Er5 Hg1 Tl3(101̄2) surface [No. 193] by r²SCAN → surface energy γ 1.1 J m-2
Be1 Cd4 Te5(132) surface [No. 82] by r2SCAN+rVV10 → surface energy γ 0.4 J m-2
NbMo4 [R-3m], (02-21) surface by r²SCAN → surface energy γ 3.2 J m-2
Nb2 O6 Sr1(310) surface [No. 60] by r²SCAN → surface energy γ 1.0 J m-2
Au5 Mn2 Pd5(311) surface [No. 12] by r²SCAN → surface energy γ 1.2 J m-2
BaBi3 [Pm-3m], (100) surface by r2SCAN+rVV10 → surface energy γ 0.6 J m-2
CBr3F [Pnma], (111) surface by r2SCAN+rVV10 → surface energy γ 0.1 J m-2
Al9 Co3 Nd2(001) surface [No. 63], no spin by r²SCAN → surface energy γ 1.6 J m-2
FeIr2 [Immm], (013) surface by r²SCAN → surface energy γ 2.2 J m-2
Ag1 As3 Sn2(001) surface [No. 9] by r2SCAN+rVV10 → surface energy γ 0.7 J m-2
Re1 Ti2(0001) surface [No. 164] by r²SCAN → surface energy γ 2.4 J m-2
Pb2ScSbO6 [C2/c], (11-3) surface by r²SCAN → surface energy γ 1.0 J m-2
Mn1 Pd5(101̄0) surface [No. 189] by r²SCAN → surface energy γ 1.8 J m-2
Pb3O2Se [Cmcm], (110) surface by r2SCAN+rVV10 → surface energy γ 0.2 J m-2
N2O [Pnma], (100) surface by r2SCAN+rVV10 → surface energy γ 0.1 J m-2
Ba1 Ga6 Pd1(211) surface [No. 123] by r²SCAN → surface energy γ 0.9 J m-2
N1 Ta2(202̄1) surface [No. 162] by r²SCAN → surface energy γ 3.0 J m-2
Ga2 Pb1 Se2 Te2(001) surface [No. 66] by r2SCAN+rVV10 → surface energy γ 0.3 J m-2
HgCd2Te3 [Cc], (33-1) surface by r²SCAN → surface energy γ 0.2 J m-2
Ga1 Rh2 Ta1(111) surface [No. 225] by PBEsol → surface energy γ 1.8 J m-2
Al2 As6 Ca5(041) surface [No. 55] by r2SCAN+rVV10 → surface energy γ 0.9 J m-2
Cd1 Li2 Se4 Sn1(110) surface [No. 31] by r2SCAN+rVV10 → surface energy γ 0.4 J m-2
Au2 Ba1 Pd3(303̄1) surface [No. 191] by r²SCAN → surface energy γ 1.1 J m-2
Hf5 N5 Zr1(201̄) surface [No. 12] by r²SCAN → surface energy γ 1.7 J m-2
Zn2Ti5N3 [R-3m], (01-15) surface by r²SCAN → surface energy γ 1.9 J m-2
Bi2 Mg1 O6 Sn1(001) surface [No. 14] by r2SCAN+rVV10 → surface energy γ 1.1 J m-2
K2 S7 Sb4(111̄) surface [No. 15] by r2SCAN+rVV10 → surface energy γ 0.3 J m-2
In1 Sc1 Tm1(101̄0) surface [No. 194] by r²SCAN → surface energy γ 1.3 J m-2
As2 S5(010) surface [No. 43] by r2SCAN+rVV10 → surface energy γ 0.2 J m-2
P4 Ru6 Ti1(303̄1) surface [No. 187] by r²SCAN → surface energy γ 2.1 J m-2
Ba2 Cu3 Sn5(101) surface [No. 72] by r²SCAN → surface energy γ 0.6 J m-2
Ca3MoO6 [R-3], (01-12) surface by r²SCAN → surface energy γ 1.1 J m-2